Calculated properties

| Formula | Case | Functional | Remark | Result |
|---|---|---|---|---|
| W at the Σ11 [11̄0] symmetric tilt grain boundary with (332) boundary plane in fcc Cu | solute coverage of 0.83 nm⁻² | RPBE | the same calculation in r2SCAN missed its lab check | strongest-binding-site segregation energy, relative to the most stable site in bulk Cu (negative if bound) -0.09 eV |
| lateral Bi diffusion within the coincidence-lattice interface of Cu(111) on N-terminated TiN(111) | near-coincidence 4:3 cell, rotated through 30°, TiN layer under -2.4% and -2.4% in-plane strain | r2SCAN meta-GGA | this method missed its lab check; an idealized interface | segregation energy referenced to the solute's lowest-energy site in bulk Cu (negative values favor segregation) -0.21 eV |